DFT results

Within r2SCAN ΔSCF on HSE06 geometries, an In atom (bonded to 3 O at 2.04 to 2.13 Å and 1 N at 2.31 Å; bonded to the added N; 5.9 Å into the amorphous InGa3Zn2O8 from the other interface) at an O vacancy with added N (charge +1; 6.7 Å into the amorphous InGa3Zn2O8 from the interface) in a stack of a-HfO₂-coated a-InGa₃Zn₂O₈ (remark: atoms' shifts narrowly missed their lab check; one small model of the interface; includes a wider rearrangement of the stack) is found to have an In 3d binding energy shift relative to the average inside the defect-free amorphous InGa₃Zn₂O₈ of 0.28 eV.

the reaction Al(Cp)* → Al* + (Cp)* on Al-terminated Ni2Al3(10-11) was studied in r2SCAN+rVV10//rev-vdW-DF2 (remark: the same calculation in rev-vdW-DF2 missed its lab check), where its activation energy (E_a) relative to the adsorbed reactant state equals 0.27 eV and its transition-state energy relative to the gas-phase reactant equals -1.66 eV.